DFT results

- P incorporated on the Si sublattice where Si-terminated CoSi2(111) meets N-terminated WC-type TaN(0001) in a coincidence lattice, most stable site, one solute atom per 0.86 nm², matched at 7:12 surface cells, rotated by 10.9°, TaN strained by -2.2% and -2.2%: r²SCAN (remark: an idealized interface, with no sites tried inside the TaN; a lower structure may exist; the clean interface may be only metastable) d_min(P-Co) at the P solute 2.15 Å, d_min(P-Si) at the P solute 2.52 Å, Bader charge of the phosphorus solute -0.43 e, atomic volume of the P solute (Voronoi) 13.1 Å3